Computed values

Hf3TiN4 (No. 25), -2.25% uniaxial strain along [001], other dimensions held
functional: r²SCAN
average nearest-neighbor distance: 2.191 Å
d_min(Ti–first shell): 2.176 Å
d_max from Ti to its first coordination shell: 2.203 Å

Cd3In2SiO8 (Cm), +2% biaxial strain in the (100) plane, other dimensions held
functional: PBE
average nearest-neighbor distance: 2.037 Å
d_min(In–first shell): 2.165 Å
d_max from In to its first coordination shell: 2.505 Å

Ta2Nb3C5 (No. 187), on the lattice of Ta2Nb3N5
functional: PBEsol
average nearest-neighbor distance: 2.216 Å
mean bond length between the C site and its 6 nearest neighbours: 2.217 Å

Cd3HgTe4 (No. 8), -1.5% biaxial strain in the (010) plane, other dimensions held
functional: PBEsol
average nearest-neighbor distance: 2.783 Å
d_min(Te–first shell): 2.780 Å
d_max from Te to its first coordination shell: 2.794 Å

CaGa (No. 63), on the lattice of CaSi
functional: PBE
average nearest-neighbor distance: 2.781 Å
mean bond length between the Ga site and its 2 nearest neighbours: 2.499 Å

ScNbO4 (No. 115), on the lattice of YNbO4
functional: r²SCAN
average nearest-neighbor distance: 2.024 Å
mean bond length between the Sc site and its 4 nearest neighbours: 2.070 Å

Ni3Au3Sn2 (Amm2), on the lattice of Ni3Cu3Sn2
functional: PBEsol
average nearest-neighbor distance: 2.543 Å
mean bond length between the Au site and its 12 nearest neighbours: 2.656 Å

TiCo2Ni (No. 123), +1.6% biaxial strain in the (100) plane, other dimensions held
functional: PBEsol
average nearest-neighbor distance: 2.526 Å
d_min(Co–first shell): 2.526 Å
d_max from Co to its first coordination shell: 2.546 Å